Calculated properties

Crystal, Space group, Case, Method, Remark, Result
Si2N2O, -, "(010) film, about 8 Å thick, with As for the outermost N", HSE06@PBE, -, computed energy band gap 1.7 eV
rhombohedral antimony, R-3m, "neutral antimony interstitial, calculated in a cell of 32 atoms", PBEsol, -, electronic DOS in a window of about ±0.4 eV centered on the Fermi energy 0.478 states/eV per atom
Sb4Se3Te3, C2/m, "(010) surface, 8.3 Å film", LDA, doubtful: it includes the strain energy of another functional's geometry, surface energy σ 0.5 J/m^2
TaNb2N3, Amm2, "neutral tantalum vacancy defect, calculated in a cell of 30 atoms", PBE, -, electronic DOS in a window of about ±0.4 eV centered on the Fermi energy 0.228 states/eV per atom
CsRbBi2F8, P2/m, -, PBEsol, -, density ρ 5.778 g/cm3; avg. NN distance rNN 2.404 Å; unit-cell edge length a 7.244 Å; b 4.174 Å; c lattice constant 7.876 Å; lattice parameter β (conventional cell) 107.9 degrees
Na4SiGeO6, Cm, -, r2SCAN, doubtful: it includes the strain energy of another functional's geometry, formation energy -2.2 eV/atom
YScInN3(1 1 0) surface, I4mm, 9.5-Å-thick slab, PBE, -, electron affinity χ 3.0 eV
Ga2Se3 (gallium(III) selenide), P6122, "(0001) face, 16.0-Å-thick slab", HSE06@PBE, -, electron affinity χ 4.5 eV
Ga5AlAsSb5, Cm, -, PBEsol, doubtful: it includes the strain energy of another functional's geometry, formation energy -0.1 eV/atom
Pt2GeSi(1 1 0) surface, P4mm, 4.9-Å-thick slab, PBE, -, work function φ 4.7 eV
RbBiO2, C2/c, "(001) surface, 5.0 Å film", SevenNet-0 (machine-learned potential), -, surface energy σ 0.3 J/m^2
HfSnS4, P2/m, "free-standing 2D crystal, 2L", HSEsol, -, computed energy band gap 1.0 eV